First-principles data

Task: estimate the r2SCAN+rVV10 result for substitutional Mn on the Mo site with an adjacent H adatom in freestanding single-layer 2H-MoTe2 (remark: the same atoms are lower as another defect; a lower bound, as the guest's own compounds aren't counted; not checked against measurements).
Answer: neutral-state formation energy at the Mo-rich extreme, with the chemical potentials of Mn and H from α-Mn and H2 gas, respectively 1.55 eV and neutral-state formation energy at the Te-rich extreme, with the chemical potentials of Mn and H from α-Mn and H2 gas, respectively 0.89 eV

Task: estimate the PBEsol ΔSCF on r2SCAN+rVV10 geometries result for a C atom (bonded to 2 H, N and C; C-N 1.50 Å, C-C 1.52 Å; one of 2 alike) of intact adsorbed Hf(NEtMe)4 on clean Si(100)-p(2×2) surface with asymmetric dimers (at a coverage of 0.42/nm²) (remark: not checked against measurements).
Answer: EB(C 1s) − EB(C 1s of C bonded to 2 H, N and C in gas-phase Hf(NEtMe)4) -0.03 eV

Task: estimate the LDA on r2SCAN+rVV10 geometries result for a free-standing (111) film of 6 cation layers cut from polar orthorhombic (Pca21) HfO2 (polar axis c, 1×2 cell, with 2 × (OH⁻ added on the positive face and H⁺ added on the negative face), doped with 2 La for Hf and 1 O vacancy per 90 Å² cell, dopants in the outermost cation layer at the polarization's negative face) (remark: not checked against measurements; includes a lasting rearrangement of the host; sensitive to the arrangement of H).
Answer: doping-induced change in the vacuum level difference (positive polar surface minus negative polar surface) 0.59 eV

Task: estimate the rev-vdW-DF2//r2SCAN+rVV10 result for the reaction O-GaEt2* + H2O → O-GaEt(OH)* + C2H6 (co-reactant's ligand exchange; following O-H* + GaEt3 → O-GaEt2* + C2H6; the grafted Ga is bonded to one O and one OH of the surface) on hydroxylated monoclinic HfO2(-111) with 2.3 terminal and 2.3 bridging OH/nm² (cell cross-section 1.31 nm² parallel to the surface) (remark: r2SCAN+rVV10 missed its lab check on barriers; a higher saddle may lie on the way; the barrier may be largely the molecule's release from another site; the saddle covers only a later part of the step).
Answer: activation energy with respect to the adsorbed reactant 1.25 eV and transition-state energy relative to the separated reactants 0.00 eV

Task: estimate the r2SCAN+rVV10 result for a parallel bilayer of H-WTe2 on SnS2 sliding from AbC AbA to AbC BcB stacking (sites lettered from the bottom, anions in capitals, strained to a common lattice) (remark: not checked against measurements; rough, as the gap is nearly or fully closed).
Answer: electrostatic potential step change (top − bottom, in vacuum) 34.3 mV, switchable out-of-plane polarization P_2D (half the absolute change in dipole per area) 0.152 pC/m, interlayer binding energy (in AbC BcB stacking) 19.08 meV/Å², sliding barrier (out of AbC BcB stacking) 24.28 meV per unit cell, sliding barrier per area (out of AbC BcB stacking) 2.170 meV/Å² and sliding barrier (out of AbC AbA stacking) 11.44 meV per unit cell

Task: estimate the HSE06 on r2SCAN geometries result for an O atom (bonded to 2 In and 2 Zn; 3.50 Å from the defect) at interstitial H (charge -1; as a hydroxyl; nearest metals In at 2.5 Å, Zn at 2.5 Å, Zn at 2.6 Å, Zn at 2.6 Å and Zn at 2.7 Å) in amorphous indium-zinc oxide (1:3 In:Zn) (remark: such values missed their lab check; a learned potential made the glass; it may ionize in a larger cell; metals trap two of the electrons, and in HSE06 such forms are almost never as stable as charge +1; includes a lasting rearrangement of the glass).
Answer: C_Q (e²qQ/h) of ¹⁷O -0.97 MHz

Task: estimate the B3LYP-D4/C-PCM with 12 explicit outer waters result for [Pb(C2H3O2)(OH)(H2O)] dissolved in water (roughly seesaw, singlet, ligand bound by 2 carboxyl O; ligand, in any protonation state: acetate).
Answer: average Pb–O(carboxyl) bond length 2.612 Å, d_avg(Pb–OH) 2.259 Å, average Pb–O distance to the coordinated water molecules 2.468 Å, number of hydrogen bonds donated to outer-sphere water molecules 3 and no. of H-bonds accepted from outer H₂O 5

Task: estimate the rev-vdW-DF2 result for S/Mo(111) (sulfur coverage of 1.9 nm⁻², most stable position).
Answer: maximum host-atom displacement 0.13 Å and host-lattice strain energy 0.14 eV

Task: estimate the DFT-HSE06 result for the Fe-Ge pair (Fe_Ga–Ge_Ga) in GaN (gallium nitride) (charge 0, spin 2, about C1 symmetry, nucleus: Ge with 4 N at 1.83 to 1.89 Å, part of the defect, 3.22 Å from the atom with the most spin) (remark: the isotropic part lacks core polarization).
Answer: isotropic hyperfine coupling A_iso of the ⁷³Ge nucleus 0.10 MHz and ⁷³Ge anisotropic hf coupling A_aniso (A∥ = A_iso + 2A_aniso) -0.06 MHz

Q: What does r2SCAN+rVV10 give for the ligand transfer F* + AlCl(CH3)2 → CH3* + AlFCl(CH3), which hands CH3 to a top Al atom (originally bonded to 3 O and 3 F; already with 1 CH3 in place of as many F) on fluorinated alpha-Al2O3(0001), 15.3 F/nm² (simulation cell with a 1.37 nm² cross-section parallel to the surface) (remark: this method missed its lab check on barriers; a lower path may exist; a surface atom is also pulled from its site; other bonds change too; the product has a lower form)?
A: The Ea,overall (largest rise from any state to a later one, incl. desorption) is 2.36 eV.

Q: What does PBEsol on rescaled r2SCAN geometries give for He trapped at a vacancy of Ru in Ru2Al3 [I4/mmm] (remark: not checked against measurements)?
A: The common logarithm of the vacancy content per matrix atom that puts half of the He in He–vacancy complexes at 100 °C is -36.7, the common logarithm of the vacancy content per matrix atom that puts half of the He in He–vacancy complexes at 400 °C is -20.6 and the common logarithm of the vacancy content per matrix atom that puts half of the He in He–vacancy complexes at 800 °C is -13.1.

Q: What does RPBE on rescaled r2SCAN geometries give for C at an interstitial site in TiB2 (titanium diboride) [#191] (CH4/H2 atmosphere at 1 bar per gas, in the absence of compound formation) (remark: not checked against measurements)?
A: The log10 of the equilibrium concentration of dissolved C in atoms per host atom at 100 °C is -89.1, the log10 of the equilibrium concentration of dissolved C in atoms per host atom at 400 °C is -46.8 and the log10 of the equilibrium concentration of dissolved C in atoms per host atom at 800 °C is -27.0.

Task: estimate the optB88-vdW//rev-vdW-DF2 result for the reaction O3* → O2* + O* on Ru(10-15) precovered with 2.2 tmm per nm² (1.35 nm² cell, tmm: trimethylenemethane) (remark: the same calculation in rev-vdW-DF2 missed its lab check on clean surfaces' barriers; the layer has a lower arrangement that the search missed; the layer rearranges into a higher form than its reference, and a lower one may exist; the search may have missed a lower arrangement of the layer; the barrier may be far too high, as the top wasn't joined to the reactant; any barrier to entering the layer is left out; no saddle, as the path falls straight to the products; further bonds break past the saddle).
Answer: E_max of the proposed path vs. gas-phase reactant -3.58 eV

Q: What does DFT-r2SCAN give for an O vacancy near the interface of HfO2/SiO2 on Si(001) (model 2) (4.6 Å into the amorphous HfO2 from interface 3, the second interface of SiO2 with HfO2, at a site bonded to 3 Hf) (remark: one site in one model; one charge is only metastable; the glass itself may hold the carrier; a lower structure may be missing; the same calculation in HSE06 missed its lab check)?
A: The (+2/0) charge transition level above the Si VBM is 1.17 eV.

Task: estimate the LAK on r2SCAN geometries result for an O atom (bonded to 3 Zn; 3.40 Å from the defect) at an O vacancy (charge +2; the missing O was bonded to 2 Ga and 1 Zn; nearest metals Zn at 2.8 Å, Ga at 2.9 Å, Ga at 3.0 Å, Zn at 3.0 Å and Ga at 3.3 Å) in amorphous gallium-zinc oxide (1:2 Ga:Zn) (remark: such values missed their lab check; a learned potential made the glass; includes a lasting rearrangement of the glass).
Answer: C_Q (e²qQ/h) of ¹⁷O 3.64 MHz

Q: What does r2SCAN+rVV10//rev-vdW-DF2 give for H2O on Rh(211) with 1.7 preadsorbed MeCp ligands per nm² (1.78 nm² of surface per periodic cell) (remark: the same calculation in rev-vdW-DF2 missed its lab check on clean surfaces; the layer rearranges into a lower form than its reference; the slab's lower magnetic state isn't used; the clean surface's cell may differ in width)?
A: The adsorption energy relative to that on the clean surface (positive = destabilized) is 0.13 eV.